Within DFT (PBEsol), CdSnCl6 (space group P312) is found to have a K0 of 33 GPa. Within r2SCAN meta-GGA, Fe4Pt3Pd (space group Pmmm) is found to have a K0 of 207 GPa. Mg2TiNbIr2Zn2 (space group P-4m2) was studied in DFT (PBEsol), where its K0 equals 157 GPa. Ga2AlN2P (space group P3m1) was studied in PET-OMat-S (machine-learned potential), where its K0 equals 123 GPa. SnFI (space group Pnma) was studied in rVV10, where its K0 equals 28 GPa. MgTl2CdF6 (space group P4/mmm) was studied in GAM, where its K0 equals 59 GPa. Within PET-MAD-S 1.6 (machine-learned potential), Ti3NbSiC2 (space group Cmcm) is found to have a K0 of 186 GPa. Mg2SnSi2O8 (space group C2/m) was studied in SevenNet-0 (machine-learned potential), where its K0 equals 149 GPa. Within SevenNet-0 (machine-learned potential), AuRhS2 (space group P63/mmc) is found to have a K0 of 91 GPa. Within SevenNet-0 (machine-learned potential), TaNb2Cu2Al7 (space group Cm) is found to have a K0 of 145 GPa. Within MACE-MPA-0 (machine-learned potential), Ca2MnZnO2SeS (space group P3m1) is found to have a K0 of 64 GPa. Within r2SCAN meta-GGA, Ru5InAl4 (space group P4/mmm) is found to have a K0 of 211 GPa. Within r2SCAN meta-GGA, RuGe4 (space group P3121) is found to have a K0 of 111 GPa. Within DFT (PBEsol), Fe5CoRh2 (space group P42/mmc) is found to have a K0 of 217 GPa. Ba2PdS (space group R-3m) was studied in MACE-MPA-0 (machine-learned potential), where its K0 equals 29 GPa. BaAuZn2Pb (space group I4mm) was studied in DFT (PBEsol), where its K0 equals 57 GPa.